Simulation summary

At the DFT (PBEsol) level, Ga2AlAs2P in #22 shows a V/N of 18 Å³ per atom.

According to MACE-MPA-0 (machine-learned potential), SrLaVO4 in #63 has a V/N of 14 Å³ per atom.

At the SevenNet-0+D3(BJ) (machine-learned potential) level, ordered BaAl1.5Ga0.5O4 in #143 shows a V/N of 15 Å³ per atom.

At the r2SCAN meta-GGA level, Na2Te2O7 in #74 shows a V/N of 12 Å³ per atom.

At the DFT (PBEsol) level, NdCoGe2 in #63 shows a V/N of 18 Å³ per atom.

According to DFT (PBEsol), ordered In0.8Al0.2P0.4Sb0.6 in #8 has a V/N of 29 Å³ per atom.

According to r2SCAN+rVV10, CoNiB2 in #26 has a V/N of 8 Å³ per atom.

At the Stillinger-Weber (force field) level, Cd2SeTe in Pmn21 shows a V/N of 31 Å³ per atom.

At the HSE06 hybrid DFT level, Cu2Al3 in Fmmm shows a V/N of 14 Å³ per atom.

According to r2SCAN meta-GGA, TaNi3Al2 in #123 has a V/N of 12 Å³ per atom.

At the PET-OMat-S (machine-learned potential) level, Zr2Ni3Ir in #166 shows a V/N of 15 Å³ per atom.

According to HISS, CaNi4Ga6 in #187 has a V/N of 15 Å³ per atom.

At the PET-MAD-S 1.6 (machine-learned potential) level, AgGePS in #160 shows a V/N of 22 Å³ per atom.

At the r2SCAN meta-GGA level, SrLa3Mg2 in #123 shows a V/N of 36 Å³ per atom.

According to SevenNet-l3i5 (machine-learned potential), Co3Ga in #221 has a V/N of 12 Å³ per atom.

According to PET-OMat-S (machine-learned potential), InGaAlP3 in #25 has a V/N of 23 Å³ per atom.

According to DFT (PBEsol), Nb2V3Mo2 in #166 has a V/N of 15 Å³ per atom.

At the r2SCAN meta-GGA level, YNiAl3 in #62 shows a V/N of 17 Å³ per atom.

At the SevenNet-l3i5 (machine-learned potential) level, NbRuCu in I4mm shows a V/N of 15 Å³ per atom.

At the SevenNet-0 (machine-learned potential) level, Y3Cu4SiGe3 in #44 shows a V/N of 18 Å³ per atom.

At the HSE06 hybrid DFT level, Na6AsPS8 in #6 shows a V/N of 27 Å³ per atom.

At the LAK level, Ba2RhAgN in #123 shows a V/N of 27 Å³ per atom.

At the r2SCAN meta-GGA level, BaCoGa2 in #11 shows a V/N of 22 Å³ per atom.

According to rev-vdW-DF2, SbP3 in #160 has a V/N of 22 Å³ per atom.